Calculated properties

crystal; space group; system; theory; remark; result
Si-doped Pca21 ZrO2, 6.25% of cation sites, with (010)-layered dopants occupying adjacent cation planes in sequence; -; zero external stress, Zr30Si2O64 periodic cell, one domain, index 1 for the long axis and 3 for the polar axis, pointing along P relative to fluorite; DFT (r2SCAN); not checked against measurements; "piezoelectric coefficient e33 -1.97 C m⁻²; piezoelectric coefficient e31 -1.67 C m⁻²; piezoelectric coefficient e32 -1.43 C m⁻²; piezoelectric coefficient e15 -0.31 C m⁻²; piezoelectric coefficient e24 1.32 C m⁻²"
cyclopentadiene adsorbed on Mo(321); -; -; rev-vdW-DF2; this method missed its lab check; "chemisorption or physisorption energy (negative if bound) -2.61 eV; reaction energy of formation from gaseous CH4 and gaseous H2 3.39 eV"
elementary step RuO(CH2CHCHCH2)* + * → RuO* + CH2CHCHCH2* on Ru(10-15); -; -; optB88-vdW//rev-vdW-DF2; "this method puts whole depositions too far uphill; a bond is so stretched that an adsorbate may be little more than its pieces"; ΔEr (each adsorbed species calculated separately) -0.61 eV
orthorhombic intermetallic Ni5Ga3; Cmmm, No. 65; with lattice parameters ordered a < b; r²SCAN + Boltzmann transport; this method missed its lab check; "electron-phonon resistivity at 373 K along [100] 14.9 μΩ·cm; electron-phonon resistivity at 373 K along [010] 21.4 μΩ·cm; phonon-limited electrical resistivity along c at 373 K 16.7 μΩ·cm; orientationally averaged phonon-limited resistivity at 373 K 17.2 μΩ·cm"
amorphous In-Ga-Zn oxide (In:Ga:Zn = 3:1:2); -; Ga atom (bonded to 5 O at 1.90 to 2.16 Å), defect-free, quenched sample 2; LAK on r²SCAN geometries; "such values missed their lab check; a learned potential made the glass"; quadrupole interaction constant C_Q of the ⁷¹Ga nucleus -13.6 MHz
amorphous InGaZnO4 (cooled at 270 K/ps); -; Ga atom (bonded to 4 O at 1.78 to 1.92 Å), defect-free, quenched sample 1; r²SCAN with semicore states; "such values missed their lab check; a learned potential made the glass; the sign means little, as η is near 1"; quadrupole interaction constant C_Q of the ⁷¹Ga nucleus -19.6 MHz
aqueous conversion of [Co(C3H6NO2)(H2O)4]⁺ (octahedral, quartet, ligand bound by 1 amine N and 1 carboxyl O) to [Co(C3H7NO2)(OH)(H2O)4]⁺ (octahedral, quartet, ligand bound by 1 carboxyl O, protonated at amine N); -; "balanced by liquid water; ligand, in any protonation state: β-alaninate"; ωB97M-V/SMD//B3LYP-D4 with no outer waters; not checked against measurements; ΔG°(25 °C) 32.7 kJ/mol
dried amorphous SiO2 surface exposing strained Si sites (free OH density 1.4 nm⁻²); -; "reaction MoCl5 → MoCl4* + Cl* at a full inhibitor layer of (dimethylamino)trimethylsilane (bound by SiMe3(NMe2) → SiC3H9* + C2H6N*; 0.7 per nm²), surface cell area 1.45 nm², p = 10 Pa"; transition-state theory on optB88-vdW//r²SCAN+rVV10; "not checked against measurements; one patch of a glass that a learned potential made; the slab has a lower form; with estimated vibrations"; "Arrhenius activation energy referenced to the adsorbed state at 400 °C 1.11 eV; decadic logarithm of the rate coefficient in s⁻¹ for reaction out of the adsorbed state at 400 °C 3.3; log10 of the rate constant of the reverse reaction in s⁻¹ at 400 °C 3.0; log₁₀ of the forward reaction rate per surface site (s⁻¹) at 400 °C, back reaction ignored -1.8"
gaseous Pt(cod); -; name: (1,5-cyclooctadiene)platinum; PBE0-D3(BJ)//ωB97X-D3(BJ); not checked against measurements; "vertical ionization energy 7.50 eV; ionization energy (adiabatic) 5.84 eV; vertical electron affinity EA_v 0.62 eV; adiabatic electron affinity (AEA) 0.67 eV; vertical detachment energy (VDE) of the anion 0.67 eV"
single W_Si defect 3.2 Å beneath the Si-terminated Mo3Si(110) surface; -; -; r²SCAN+rVV10 on rescaled rev-vdW-DF2 geometries; the same calculation in rev-vdW-DF2 missed its lab check on pure metals; substitution energy E_sub (W on the Si site, elemental solid reference states) 2.31 eV
gas-phase dissociative electron attachment e⁻ + IrCp(CO)(CNMe) → IrCp(CNMe)⁻ + CO; -; CNMe: methyl isocyanide; r²SCAN-D4//ωB97X-D3(BJ); not checked against measurements; thermochemical threshold at 0 K 1.71 eV
pristine rhodium (111) substrate; -; "C atom (in C6H18HfN3; bonded to 3 H and N; C-N 1.45 Å) of the adsorbed product of the step Hf(NMe2)4 → Hf(NMe2)3* + NMe2*, adsorption density 1.01 nm⁻²"; r²SCAN+rVV10; the product may have lower forms; "bond length d(C-H) 1.10 angstrom; height relative to the topmost heavy atom of the surface before adsorption 3.9 angstrom"